First-principles data

## decomposition of CH2NH* into CH2N* and H* over Si/Ti-terminated TiSi2(131) in the C54 phase (lattice constants ordered a < b < c)
rev-vdW-DF2 results
remark: this method missed its lab check
Ea from the adsorbed reactant: 1.46 eV
saddle-point energy with respect to the gaseous reactant: -0.80 eV

## reaction Ir(CH3C(O)CC(CH3)O)(acac)2* → Ir(acac)2* + CH3C(O)CC(CH3)O* on Ir(111), acac: acetylacetonate
RPBE//rev-vdW-DF2 results
Ea from the adsorbed reactant: 0.49 eV

## the reaction MoO2(NH2)Br* → MoO2(NH)Br* + H* on Mo/N-terminated β-Mo2N(001)
r2SCAN+rVV10//rev-vdW-DF2 results
remark: the same calculation in rev-vdW-DF2 missed its lab check
Ea from the adsorbed reactant: 1.62 eV

## C2H5* dissociation into CH3* and CH2* on Mo(111)
rev-vdW-DF2 results
remark: this method missed its lab check
Ea from the adsorbed reactant: 1.07 eV

## the reaction CH2NH2* → CH2* + NH2* on Si-terminated tetragonal WSi2(112)
rev-vdW-DF2 results
remark: this method missed its lab check
Ea from the adsorbed reactant: 0.97 eV

## the reaction Ni(CH3CH(CH2)CH3)(tmeda)Cl* → Ni(tmeda)Cl* + CH3CH(CH2)CH3* on Al/Ni-terminated NiAl(110), tmeda: tetramethylethylenediamine
RPBE//rev-vdW-DF2 results
Ea from the adsorbed reactant: 1.47 eV

## CHC(C)O* dissociation into CCO* and CH* on Rh(211)
r2SCAN+rVV10//rev-vdW-DF2 results
remark: the same calculation in rev-vdW-DF2 missed its lab check; the slab's lower magnetic state isn't used
Ea from the adsorbed reactant: 0.96 eV

## *SiHN(C(CH3)(NCH3))(CH3) → *Me-amd + *SiH over Ru(0001), Me-amd: N,N'-dimethylacetamidinate
r2SCAN+rVV10//rev-vdW-DF2 results
remark: the same calculation in rev-vdW-DF2 missed its lab check
Ea from the adsorbed reactant: 0.33 eV

## CH3CH2CH2CH2(ads) → CH3CH2CH2CH(ads) + H(ads) on hexagonal MoSi2(10-11) (Si termination)
optB88-vdW//rev-vdW-DF2 results
remark: the same calculation in rev-vdW-DF2 missed its lab check
Ea from the adsorbed reactant: 0.86 eV

## surface reaction SiH2Cl2_ads → SiH2Cl_ads + Cl_ads on CoSi(100), Co/Si termination
rev-vdW-DF2 results
remark: this method missed its lab check; it probably has a faster way to split
Ea from the adsorbed reactant: 0.42 eV
saddle-point energy with respect to the gaseous reactant: -1.24 eV

## the reaction Al(CH3CH(CH2)CH3)(N(CH3)2)* → Al(N(CH3)2)* + CH3CH(CH2)CH3* on Al-terminated Al3Ti(110)
rev-vdW-DF2 results
remark: this method missed its lab check; the top lies below the separated reactants or products
Ea from the adsorbed reactant: 0.87 eV

## CH3NC(CH3)NCH2* → CH3CNCH3* + CH2N* on Al-terminated θ-CuAl2(001)
r2SCAN+rVV10//rev-vdW-DF2 results
remark: the same calculation in rev-vdW-DF2 missed its lab check
Ea from the adsorbed reactant: 1.10 eV
saddle-point energy with respect to the gaseous reactant: -2.71 eV